According to DFT-HSE06, C on O's site next to Sn on Si's site in alpha-quartz SiO2 (P3221) (charge +1, spin 1/2, about C1 symmetry, nucleus: O with 1 C at 1.42 Å, 1 Si at 1.70 Å and 1 Sn at 2.30 Å, part of the defect, 1.42 Å from the atom with the most spin) (remark: this charge is never the stable one) has a principal ¹⁷O hyperfine value (smallest in size) of 7.98 MHz, a principal ¹⁷O hyperfine value (middle in size) of 9.13 MHz, a principal ¹⁷O hyperfine value (largest in size) of -20.3 MHz and a core-polarization part of the isotropic ¹⁷O hyperfine coupling of 5.95 MHz.